Computed values

formula & case & method & remark & Zn 2p3/2 core ionization energy (relative to the vacuum level of the surface with no adsorbate, calibrated using one experimental peak) [eV] \\
\hline
hydroxylated (0001) slab of wurtzite ZnO (bridging OH: 5.6 nm⁻²) & surface Zn atom (bonded to 4 O; 1.3 Å below the adsorbate-free surface's top heavy atom) beside the adsorbed product of the step OH* + H2O2 → OOH* + H2O, at a coverage of 0.92/nm² & PBEsol ΔSCF on r²SCAN+rVV10 geometries & the slab has an unscreened polarization field; the slab's own field lowers the top's lines by roughly 0.2 eV against the substrate's; its calibration, in a metal, may not carry over; the product may have lower forms & 1024.69 \\